First-principles data

[DFT-r2SCAN] Au at the Σ13 (320)[001] STGB in fcc Cu, solute on the roomiest Cu site, 0.69 nm² of boundary per solute atom (remark: this method missed its lab check): segregation energy from substitutional solution in bulk copper (negative when the solute is bound) = -0.65 eV
[DFT-r2SCAN] indium gallium oxide (amorphous, 1 In per 2 Ga), In atom (bonded to 4 O; to 5 O without the defect; 2.61 Å from the defect) at an O vacancy (charge +2; the missing O was bonded to 2 In and 1 Ga; nearest metals In at 1.6 Å, Ga at 2.6 Å, In at 2.6 Å, Ga at 3.1 Å and Ga at 3.6 Å) (remark: such values missed their lab check, which had only other elements; a learned potential made the glass; includes a lasting rearrangement of the glass): C_Q (e²qQ/h) of ¹¹⁵In = -272 MHz, asymmetry ηQ of the quadrupole coupling tensor = 0.62
[DFT-r2SCAN] amorphous 2:1:3 indium-gallium-zinc oxide, Ga atom (bonded to 4 O; 3.54 Å from the defect) at an O vacancy holding one H (charge -1; as H on metal; the missing O was bonded to 2 In and 2 Zn; nearest metals Zn at 1.8 Å, Zn at 1.9 Å, In at 2.4 Å, In at 3.1 Å and Zn at 3.5 Å) (remark: such values missed their lab check; a learned potential made the glass; the structure isn't a minimum in HSE06; it may ionize in a larger cell; metals trap two of the electrons, and in HSE06 such forms are almost never as stable as charge +1): ⁷¹Ga quadrupolar coupling constant C_Q = 8.6 MHz, asymmetry ηQ of the quadrupole coupling tensor = 0.73
[ωB97M-V/SMD//B3LYP-D4] aqueous cleavage of the Si-Si bond of SiF3-SiH2BH3⁻ (a cluster model of boron-doped silicon) by water, associative pathway in pure water, 3 extra explicit H2O (remark: this method missed its lab check): electronic energy of the pre-reaction complex with respect to the separated reactants = -23.0 kJ mol⁻¹, ΔE_elec of TS1 (Si–O formation, 2 H transfers) vs. separated reactants = 17.6 kJ mol⁻¹, ΔE_elec of the intermediate (adduct) vs. separated reactants = -14.0 kJ mol⁻¹, Eel(TS2) − Eel(separated reactants) for Si-Si cleavage and H transfer = 97.5 kJ mol⁻¹, electronic energy change from the isolated reactants to the product complex = -128.3 kJ mol⁻¹
[RPBE on r2SCAN geometries] cubic trinickel silicide (Pm-3m), W in an interstitial position (remark: not checked against measurements; it pushes an atom of Ni off its site): dissolution energy of W, referenced to bulk W = 4.41 eV
[DFT-r2SCAN] interstitial-type O defect near the boundary of non-crystalline Al2O3 on non-crystalline SiO2, in a-Al2O3, 2.0 Å from interface 1, bonded to 3 Al when q = +2 and to 4 Al when q = -2, EF − E_VBM(a-Al2O3) = 0, O2 molecular reference (remark: one site in one model; includes a wider rearrangement of the stack; the defect moves or rebonds away from this site; not converged with the cell's size; not checked against measurements): formation energy (q = +1) = 0.39 eV, formation energy (q = 0) = 0.76 eV
[B3LYP-D4/C-PCM] first transition state in the aqueous cleavage of the Si-Ge bond of Si(OH)-Ge at a corner of a ten-atom cage cut from silicon and capped with H, as on a (111) face, with Si elsewhere (a cluster model of SiGe) by HF2⁻, 3 further explicit waters, etchant at 1 mol/L, associative path; at this point: Si-F forms: internuclear distance of the scissile Si–Ge bond to the leaving group = 2.465 Å, imag. freq. (abs. value) = 124 cm-1, Si···F distance for the bond being formed = 2.195 Å, attack angle relative to the bond to the leaving group = 174 deg
[RPBE] diamond-cubic germanium (Fd-3m), defect pair of a substitutional Bi dopant and a substitutional P dopant, exp. lattice, q = 0, C3v: mean bond length d_P–Ge from the defect P to its 3 nearest Ge atoms (64-atom host supercell, 1×1×1 k-mesh) = 2.374 Å